DFT results

| Formula | Space group | System | Method | Remark | net spin moment [μ_B/atom] |
|---|---|---|---|---|---|
| Rh6NiAl5 | Cmmm | (010) surface, 18.8 Å film | N12 | - | 0.08 |
| Mn2Pd3AgAu5 | Cm, monoclinic | - | r²SCAN | - | 0.82 |
| IrCo2Ni | - | (11-20) film, about 8 Å thick, with Ru for the outermost Co | HISS | doubtful: the run may have ended in a false, metastable or unconverged electronic or spin state | 1.44 |
| Ti2PdCu2Zn2 | R-3m, rhombohedral | - | r²SCAN | - | 0.16 |
| Sc5IrIn4 | P4/mmm | (110) surface, 8.9 Å film | HSE06 | doubtful: a missing or small moment may come from starting with too little spin, or none | 0.03 |
| V2Sn2S5Se3 | Cm, monoclinic | - | r²SCAN+D3(BJ) | - | 0.17 |
| Ba2VO4 | I4/mmm | (001) surface, 6.6 Å film | sX-LDA | - | 0.14 |
| (001) SrMnZrN3 surface | P21/m, monoclinic | 14.6-Å-thick slab | PBEsol | - | 0.21 |
| Co4Pd | R-3m | (10-11) surface, 4.4 Å film | r²SCAN | - | 1.62 |
| Mo2VSe6 | Cm | - | BEEF-vdW | - | 0.07 |
| HfScMn4Al8 | P4/mmm, tetragonal | - | MS1 | - | 0.59 |
| (101) Pt4NiAu surface | P4/mmm, tetragonal | 10.7-Å-thick slab | r²SCAN+rVV10 | - | 0.31 |
| RhCo | - | (110)-oriented film, ~9 Å slab cut parallel to the {100} planes of the cubic parent structure | MS-B86bl | - | 1.41 |
| (100) TaMnPt2 surface | I4/mmm, tetragonal | 7.7-Å-thick slab | HSE03 | - | 0.94 |
| (100) MnFe7 surface | I4/mmm, tetragonal | 9.9-Å-thick slab | r²SCAN | - | 2.85 |
| RuIr2Co | I4/mmm, tetragonal | - | r²SCAN | - | 0.50 |
| (001) Fe4B3 surface | C2/c, monoclinic | 3.7-Å-thick slab | r²SCAN | - | 1.26 |
| (11-20) UCuGe surface | P-6m2, hexagonal | 6.1-Å-thick slab | r²SCAN | - | 1.07 |
| MnBiO4 | I41/amd | (110) surface, 5.1 Å film | r²SCAN+rVV10 | - | 0.33 |
| Ni5Ge | Cmme, orthorhombic | - | r²SCAN | - | 0.30 |
| (110) Hf3ZrFe4 surface | P4/mmm, tetragonal | 4.4-Å-thick slab | PBEsol | - | 0.43 |
| (100) CaMnIrGe2 surface | I-4m2, tetragonal | 8.0-Å-thick slab | PBEsol | - | 0.60 |
| (100) Ti2VGe2 surface | P4/mbm, tetragonal | 6.5-Å-thick slab | r²SCAN | - | 0.58 |
| (001) Co2Ni surface | I41/amd, tetragonal | 10.3-Å-thick slab | HSE06 | - | 1.54 |